We ran ωB97M-V//ωB97X-D3(BJ) on dissociative electron attachment to gas-phase SiH3OO yielding O⁻ and SiH3O (parent molecule: silylperoxyl radical) (remark: not checked against measurements) and found that its thermochemical reaction threshold ΔE(0 K) is 1.22 eV.
We ran B2GP-PLYP-D3(BJ)//ωB97X-D3(BJ) on the gas-phase DI process e⁻ + IrCl(PF3)2 → 2e⁻ + IrCl(PF3)⁺ + PF3 (remark: not checked against measurements) and found that its thermochemical reaction threshold ΔE(0 K) is 11.70 eV.
When the gas-phase ion-pair formation e⁻ + PtCl → Pt⁺ + Cl⁻ + e⁻ is calculated with ωB97M-V//ωB97X-D3(BJ) (remark: not checked against measurements), the thermochemical reaction threshold ΔE(0 K) is 8.48 eV.
When the gas-phase ion-pair formation e⁻ + Hnacnac → CH3NHC(CH2)CHC(CH3)NCH3⁺ (rearranged) + H⁻ + e⁻ (parent molecule: N,N'-dimethyl-2,4-pentanediimine (enamine)) is calculated with B2GP-PLYP-D3(BJ)//ωB97X-D3(BJ) (remark: not checked against measurements), the thermochemical reaction threshold ΔE(0 K) is 9.85 eV.
When the gas-phase dissociative ionization e⁻ + SnMe3(OiPr) → SnMe3⁺ + OiPr + 2 e⁻ is calculated with r2SCAN-D4//ωB97X-D3(BJ) (remark: not checked against measurements), the thermochemical reaction threshold ΔE(0 K) is 9.74 eV.
When the gas-phase ion-pair formation e⁻ + GeCl(NH2)2 → GeCl(NH2)⁺ + NH2⁻ + e⁻ is calculated with r2SCAN-D4//ωB97X-D3(BJ) (remark: not checked against measurements), the thermochemical reaction threshold ΔE(0 K) is 10.31 eV.
When the gas-phase dissociative electron attachment e⁻ + CH2FCH=CH2 → CHFCHCH2⁻ + H (parent molecule: 3-fluoropropene) is calculated with CCSD(T)//ωB97X-D3(BJ) (remark: not checked against measurements), the thermochemical reaction threshold ΔE(0 K) is 3.08 eV.
We ran r2SCAN-D4//ωB97X-D3(BJ) on the gas-phase electron-impact dissociative ionization SiF3(SH) + e⁻ → SH⁺ + SiF3 + 2e⁻ (remark: not checked against measurements) and found that its thermochemical reaction threshold ΔE(0 K) is 14.35 eV.